ZrMoGe2Sb2 in P4mm was studied in optB86b-vdW, where its density of states within about 0.2 eV of the Fermi level equals 0.429 states/eV per atom. A15 V3Ir (+1.2% biaxial strain in the (111) plane) was studied in r2SCAN, where its density of states within about 0.2 eV of the Fermi level equals 0.522 states/eV per atom, its energy relative to the unstrained cell equals 4.964 meV/atom and its mean in-plane stress, positive in tension equals 4.865 GPa.